Simulation summary

| Crystal | Space group | Case | Functional | Result |
|---|---|---|---|---|
| InY₆Li | #187 | - | DFT (r2SCAN) | density of states within about 0.2 eV of the Fermi level 1.233 states/eV per atom |
| MnVN₂Br₂ | #187 | (0001) plane strained biaxially by -0.75% | DFT (r2SCAN) | density of states within about 0.2 eV of the Fermi level 0.339 states/eV per atom; spin polarisation near the Fermi level 71.76 %; largest spin moment on one atom 4.370 μB |